We ran r²SCAN on Ba1 Ge2 Ir1 Ru1 in I-4m2 and found that its electron occupation of the 4s subshell per germanium atom is 1.5, its barycentre of the filled part of the Ge 4s band referenced to the Fermi energy is -8.90 eV, its electron occupation of the 4p subshell per germanium atom is 3.0 and its barycentre of the filled part of the Ge 4p band referenced to the Fermi energy is -3.23 eV.

We ran r2SCAN+U on KMnCl3·2H2O in P-1 and found that its electron occupation of the 3p subshell per potassium atom is 6.0, its occupied K 3p band centre relative to the VBM is -12.20 eV, its electron occupation of the 3d subshell per manganese atom is 5.2, its occupied Mn 3d band centre relative to the VBM is -2.45 eV, its electron occupation of the 2p subshell per oxygen atom is 5.0 and its occupied O 2p band centre relative to the VBM is -5.25 eV.

We ran r2SCAN+rVV10 on Ag1 Ca1 Sc1 Te3 in Cmcm and found that its electron occupation of the 4d subshell per silver atom is 9.9, its occupied Ag 4d band centre relative to the VBM is -4.86 eV, its electron occupation of the 3d subshell per scandium atom is 1.7, its occupied Sc 3d band centre relative to the VBM is -2.52 eV, its electron occupation of the 5s subshell per tellurium atom is 1.8 and its occupied Te 5s band centre relative to the VBM is -11.29 eV.

We ran r²SCAN on Ca5 P3 in P63/mcm and found that its electron occupation of the 3p subshell per phosphorus atom is 4.9 and its barycentre of the filled part of the P 3p band referenced to the Fermi energy is -2.83 eV.

We ran r²SCAN on F1 O4 Pa2 in R-3m and found that its electron occupation of the 2p subshell per fluorine atom is 5.4 and its barycentre of the filled part of the F 2p band referenced to the Fermi energy is -7.03 eV.

When Cr2Co3Zn in P4/mmm is calculated with r²SCAN, the electron occupation of the 3d subshell per chromium atom is 5.2, the barycentre of the filled part of the Cr 3d band referenced to the Fermi energy is -2.16 eV, the electron occupation of the 3d subshell per cobalt atom is 7.8, the barycentre of the filled part of the Co 3d band referenced to the Fermi energy is -2.18 eV, the electron occupation of the 3d subshell per zinc atom is 10 and the barycentre of the filled part of the Zn 3d band referenced to the Fermi energy is -7.20 eV.

We ran r²SCAN on Ge5 Nd2 Rh3 in Ibam and found that its electron occupation of the 4p subshell per germanium atom is 2.7 and its barycentre of the filled part of the Ge 4p band referenced to the Fermi energy is -3.46 eV.

We ran r²SCAN on Co1 Ga8 Gd2 in P4/mmm and found that its electron occupation of the 5d subshell per gadolinium atom is 2.6, its barycentre of the filled part of the Gd 5d band referenced to the Fermi energy is -2.87 eV, its electron occupation of the 4f subshell per gadolinium atom is 7.0, its barycentre of the filled part of the Gd 4f band referenced to the Fermi energy is -4.96 eV, its electron occupation of the 3d subshell per cobalt atom is 8.0 and its barycentre of the filled part of the Co 3d band referenced to the Fermi energy is -1.76 eV.

When Cl7 K2 Rb1 Sn2 in Imm2 is calculated with r2SCAN+rVV10, the electron occupation of the 5p subshell per tin atom is 1.5, the electron occupation of the 3p subshell per chlorine atom is 5.6 and the occupied Cl 3p band centre relative to the VBM is -2.80 eV.

When Ge2 O27 W9 in Cm is calculated with r2SCAN+U, the electron occupation of the 4s subshell per germanium atom is 1.6, the barycentre of the filled part of the Ge 4s band referenced to the Fermi energy is -6.75 eV, the electron occupation of the 4p subshell per germanium atom is 1.1, the barycentre of the filled part of the Ge 4p band referenced to the Fermi energy is -4.89 eV, the electron occupation of the 5d subshell per tungsten atom is 3.1 and the barycentre of the filled part of the W 5d band referenced to the Fermi energy is -6.38 eV.

When Ba2Ta6O15(SeO3)2 in C2/m is calculated with r²SCAN, the electron occupation of the 5p subshell per barium atom is 5.9, the occupied Ba 5p band centre relative to the VBM is -10.38 eV, the electron occupation of the 5d subshell per tantalum atom is 2.3, the occupied Ta 5d band centre relative to the VBM is -3.64 eV, the electron occupation of the 4p subshell per selenium atom is 2.1 and the occupied Se 4p band centre relative to the VBM is -4.85 eV.

We ran r2SCAN+rVV10 on C22H12N2O2S in P-1 and found that its electron occupation of the 2p subshell per nitrogen atom is 3.7, its occupied N 2p band centre relative to the VBM is -4.11 eV, its electron occupation of the 3p subshell per sulfur atom is 1.5 and its occupied S 3p band centre relative to the VBM is -7.80 eV.

When Ge2 La4 Sn5 in P2/m is calculated with r²SCAN, the electron occupation of the 5p subshell per tin atom is 2.6, the barycentre of the filled part of the Sn 5p band referenced to the Fermi energy is -2.47 eV, the electron occupation of the 4s subshell per germanium atom is 1.4, the barycentre of the filled part of the Ge 4s band referenced to the Fermi energy is -8.70 eV, the electron occupation of the 4p subshell per germanium atom is 2.7 and the barycentre of the filled part of the Ge 4p band referenced to the Fermi energy is -2.93 eV.

When Ge3 Hf1 Ir3 Sc2 in Amm2 is calculated with r²SCAN, the electron occupation of the 3d subshell per scandium atom is 1.9, the barycentre of the filled part of the Sc 3d band referenced to the Fermi energy is -2.49 eV, the electron occupation of the 5d subshell per hafnium atom is 3.0, the barycentre of the filled part of the Hf 5d band referenced to the Fermi energy is -3.01 eV, the electron occupation of the 5d subshell per iridium atom is 8.0 and the barycentre of the filled part of the Ir 5d band referenced to the Fermi energy is -3.28 eV.

We ran r2SCAN+rVV10 on C18H10Cl2CuN4 in P-1 and found that its electron occupation of the 3d subshell per copper atom is 9.3, its occupied Cu 3d band centre relative to the VBM is -2.17 eV, its electron occupation of the 2p subshell per carbon atom is 2.6, its occupied C 2p band centre relative to the VBM is -5.30 eV, its electron occupation of the 2p subshell per nitrogen atom is 3.4 and its occupied N 2p band centre relative to the VBM is -4.44 eV.

When Ti2Mn2Rh2GaAl in P-4m2 is calculated with r²SCAN, the electron occupation of the 4s subshell per gallium atom is 1.2, the occupied Ga 4s band centre relative to the VBM is -7.59 eV, the electron occupation of the 4p subshell per gallium atom is 2.8, the occupied Ga 4p band centre relative to the VBM is -3.43 eV, the electron occupation of the 3p subshell per aluminum atom is 2.7 and the occupied Al 3p band centre relative to the VBM is -3.33 eV.